crystal & system & theory & remark & result \\
\hline
clean (100) surface of TiN & reaction [C6H5O]* + MoCl5 → Cl* + [C6H5O]MoCl4 at a full inhibitor layer of phenol (bound by phenol → C6H5O* + ½ H2; 5.6 per nm²), A = 1.78 nm², P = 10 Pa & transition-state theory on optB88-vdW//r2SCAN+rVV10 & not checked against measurements; from a constrained structure, not a true saddle; its electronic state is in doubt; the adsorbed precursor is ionized, so this holds only at about one per cell; the final products' energy is unknown; with estimated vibrations & log10 of the net rate per site in s⁻¹ at 250 °C, ignoring competing reactions -52.6; log10 of the net rate per site in s⁻¹ at 400 °C, ignoring competing reactions -41.4; log10 of the net rate per site in s⁻¹ at 550 °C, ignoring competing reactions -34.2 \\
amorphous SiO2 with 4.1 OH per nm² & reaction O-H* + Ru(EtCp)2 → O-Ru(EtCp)* + EtCpH (Ru(EtCp)2 = bis(ethylcyclopentadienyl)ruthenium) at a full inhibitor layer of butyl(dimethylamino)dimethylsilane (bound by SiMe2(nBu)(NMe2) + H* → SiC6H15* + C2H7N; 2.1 per nm²), 1.45 nm² cell, gas at 10 Pa & transition-state theory on optB88-vdW//r2SCAN+rVV10 & not checked against measurements; an unconfirmed saddle; one patch of a glass that a learned potential made; the separated products may be too high; the slab has a lower form; with estimated vibrations & log10 of the net rate per site in s⁻¹ at 150 °C, ignoring competing reactions -22.0 \\
amorphous HfO$_{2}$ surface bearing 6.7 OH groups per nm² & reaction [CH3S]* + HfCl4 → Cl* + [CH3S]HfCl3 at a full inhibitor layer of methanethiol (bound by MeSH + OH* → CH3S* + H2O; 3.3 per nm²), less one molecule per cell,, cell footprint 1.19 nm² & rev-vdW-DF2//r2SCAN+rVV10 & not checked against measurements; from a constrained structure, not a true saddle; one patch of a glass that a learned potential made; the true top may be higher & ΔE$_{TS}$ (vs. separated reactants) -0.63 eV \\
bare W(110) & reaction [C3H2N2]H* + Hf(NMe2)4 → [C3H2N2]Hf(NMe2)3* + HNMe2 (Hf(NMe2)4 = tetrakis(dimethylamido)hafnium) at a full inhibitor layer of imidazole (bound by imidazole → C3H3N2* + ½ H2; 6.1 per nm²), 1.48 nm² cell & r2SCAN+rVV10 & - & TS H···N distance, shorter reacting contact 1.02 angstrom; longer reacting H-N distance at the transition state 2.30 angstrom; TS Hf···N distance, shorter reacting contact 2.49 angstrom; longer reacting Hf-N distance at the transition state 2.58 angstrom \\